DFT results

Compound & Symmetry & System & Functional & Calculated minimum vertical band gap [eV] \\
\hline
SnZrS$_2$Se$_2$ & P3m1 & - & vdW-DF2 & 0.889 \\
strontium cerate & P3m1 & -4.5% isotropic strain within the (0001) plane & hybrid DFT (HSE06) & 3.648 \\
Pb$_3$TeO$_6$ & Cmcm & - & rev-vdW-DF2 & 0.952 \\
ordered Na$_{0.5}$Li$_{0.5}$S & P6$_3$/mmc & -0.8% axial strain in the [1$\bar{1}$00] direction & PBE0@PBE & 2.670 \\